DFT results

When AgLa5 (space group P4/mmm) (+1% biaxial strain in the (110) plane) is calculated with r2SCAN, the lattice strain Δd/d0 of the (110) planes is -1.059 %. We ran HSE06 on Al2GeS (space group I-42d) (-1% biaxial strain in the (110) plane) and found that its lattice strain Δd/d0 of the (110) planes is 0.600 %. When Al2SrTe4 (space group P4/nbm) (-2% biaxial strain in the (110) plane) is calculated with r2SCAN, the lattice strain Δd/d0 of the (110) planes is 1.251 %. We ran r2SCAN on PdNiGe (space group P4/nmm) (-1.5% biaxial strain in the (110) plane) and found that its lattice strain Δd/d0 of the (110) planes is 1.412 %. When GaAu2BaGe (space group I-4m2) (-0.75% biaxial strain in the (110) plane) is calculated with r2SCAN, the lattice strain Δd/d0 of the (110) planes is 1.055 %. We ran HSE06 on tetragonal BaO2 (space group I4/mmm) (-4.5% biaxial strain in the (110) plane) and found that its lattice strain Δd/d0 of the (110) planes is 3.208 %. We ran r2SCAN on CuNaC2 (space group P4/mmm) (-1% biaxial strain in the (110) plane) and found that its lattice strain Δd/d0 of the (110) planes is 0.364 %. We ran HSE06 on zircon-type hafnium silicate (+1% biaxial strain in the (110) plane) and found that its lattice strain Δd/d0 of the (110) planes is -1.153 %. When GaAl2N3 (space group P4/nmm) (-1.2% biaxial strain in the (110) plane) is calculated with r2SCAN, the lattice strain Δd/d0 of the (110) planes is 1.060 %. We ran r2SCAN on chalcopyrite lithium indium telluride (space group I-42d) (+2.4% biaxial strain in the (110) plane) and found that its lattice strain Δd/d0 of the (110) planes is -1.820 %. We ran r2SCAN on NbSiAs (space group P4/nmm) (-1% biaxial strain in the (110) plane) and found that its lattice strain Δd/d0 of the (110) planes is 0.386 %. When lithium orthoniobate (space group I4/mmm) (-0.75% biaxial strain in the (110) plane) is calculated with r2SCAN, the lattice strain Δd/d0 of the (110) planes is 0.358 %. We ran r2SCAN on rutile vanadium dioxide (space group P42/mnm) (-0.75% biaxial strain in the (110) plane) and found that its lattice strain Δd/d0 of the (110) planes is 0.280 %. We ran r2SCAN on alpha-TeO2 (space group P41212) (-2% biaxial strain in the (110) plane) and found that its lattice strain Δd/d0 of the (110) planes is 0.146 %. We ran r2SCAN on Zn2Ag2Y (space group I4/mmm) (+2.4% biaxial strain in the (110) plane) and found that its lattice strain Δd/d0 of the (110) planes is -1.730 %. When Al3P2As (space group I-4m2) (+0.5% biaxial strain in the (110) plane) is calculated with PBEsol, the lattice strain Δd/d0 of the (110) planes is -0.516 %. When Pt2Mo2Ti3Hf (space group I4mm) (+1.2% biaxial strain in the (110) plane) is calculated with r2SCAN, the lattice strain Δd/d0 of the (110) planes is -1.260 %. When CaCuO2 (space group P4/mmm) (+1.6% biaxial strain in the (110) plane) is calculated with r2SCAN, the lattice strain Δd/d0 of the (110) planes is -0.624 %. We ran PBEsol on ZnMnLa6N2 (space group I4/mmm) (+1.2% biaxial strain in the (110) plane) and found that its lattice strain Δd/d0 of the (110) planes is -0.979 %. When Pb6CdSe7 (space group I4/mmm) (+0.5% biaxial strain in the (110) plane) is calculated with HSE06, the lattice strain Δd/d0 of the (110) planes is -0.088 %. When NiRh2ScB (space group P4/mmm) (+1.5% biaxial strain in the (110) plane) is calculated with r2SCAN, the lattice strain Δd/d0 of the (110) planes is -1.135 %. We ran r2SCAN on AgPdY2 (space group P4/mmm) (+2% biaxial strain in the (110) plane) and found that its lattice strain Δd/d0 of the (110) planes is -1.959 %. We ran HSE06 on chalcopyrite copper aluminum disulfide (+1.5% biaxial strain in the (110) plane) and found that its lattice strain Δd/d0 of the (110) planes is -1.098 %. We ran r2SCAN on AgSrSi3 (space group I4mm) (-1.2% biaxial strain in the (110) plane) and found that its lattice strain Δd/d0 of the (110) planes is 1.222 %. We ran r2SCAN on TiGeO4 (space group I-4m2) (-2.4% biaxial strain in the (110) plane) and found that its lattice strain Δd/d0 of the (110) planes is 2.503 %. When TiHfN2O (space group I4mm) (+0.8% biaxial strain in the (110) plane) is calculated with r2SCAN, the lattice strain Δd/d0 of the (110) planes is -0.397 %. When rutile ruthenium dioxide (+3% biaxial strain in the (110) plane) is calculated with r2SCAN, the lattice strain Δd/d0 of the (110) planes is -1.368 %. When Cu2Sb-type manganese aluminum germanide (space group P4/nmm) (-2% biaxial strain in the (110) plane) is calculated with r2SCAN, the lattice strain Δd/d0 of the (110) planes is 0.910 %. When GaMoNbSc (space group P4mm) (+0.5% biaxial strain in the (110) plane) is calculated with r2SCAN, the lattice strain Δd/d0 of the (110) planes is -0.437 %. We ran HSE06 on Al4NP2Sb (space group P-4m2) (-1.6% biaxial strain in the (110) plane) and found that its lattice strain Δd/d0 of the (110) planes is 1.262 %. When YNi2Si2 (space group I4/mmm) (-2% biaxial strain in the (110) plane) is calculated with r2SCAN, the lattice strain Δd/d0 of the (110) planes is 2.063 %. When BeO (space group P42/mnm) (+1.5% biaxial strain in the (110) plane) is calculated with r2SCAN, the lattice strain Δd/d0 of the (110) planes is -0.761 %.